DFT results

Calculations on a surface Ti atom (bonded to 5 O, and to N of the adsorbate; 1.6 Å below the adsorbate-free surface's top heavy atom) beside intact adsorbed NH3 on hydroxylated anatase TiO2(001), with 4.7 terminal OH per nm² (coverage 0.78 per nm²) with r2SCAN on r2SCAN+rVV10 geometries (remark: the real surface's full reconstruction is left out; at best metastable, as a reacted form is lower) yield a Bader atomic charge q(Ti) in the electronic ground state of 2.31 e and a final-state partial charge on Ti from Bader analysis, including the charge of the core hole of 2.11 e.

Calculations on a Ti atom (bonded to 1 O at 2.15 Å, 1 C at 2.15 Å, 1 B at 2.23 Å and 2 Al at 2.78 to 2.88 Å; bonded to the added B; in the electrode's outer plane) at interstitial B (0.6 Å outside the electrode's outer plane) in a stack of Ti₃AlC(001)/m-HfO₂(001)/Ti₃AlC(001) stack with r2SCAN (remark: one small model of the interface; the stack's own moments are left out) yield a net atomic charge of Ti from Bader analysis of the ground state of 1.32 e.

With r2SCAN on r2SCAN+rVV10 geometries, we obtain for a surface Ti atom (bonded to H and 9 Ti; 0.1 Å below the adsorbate-free surface's top heavy atom) beside reacted hexafluoroacetylacetone (enol) (split into C5HF4O2 (on Ti), 2 × F (on Ti) and H (on Ti)) on bare Ti(0001) (coverage 0.84 per nm²) (remark: other products may be lower) a Bader atomic charge q(Ti) in the electronic ground state of 0.17 e and a final-state partial charge on Ti from Bader analysis, including the charge of the core hole of -0.53 e.

With r2SCAN, we obtain for a Ti atom (bonded to 5 N at 1.98 to 2.17 Å and 1 F at 2.03 Å; bonded to the added F; in the electrode's outer plane) at interstitial F (1.7 Å into the amorphous HfO2 from the electrode's outer plane) in a stack of amorphous HfO₂ layer between (001)-oriented TiN electrodes (remark: one small model of the interface; the stack has a lower, rebuilt form; includes a wider rearrangement of the stack; atoms move off their sites) a net atomic charge of Ti from Bader analysis of the ground state of 1.86 e.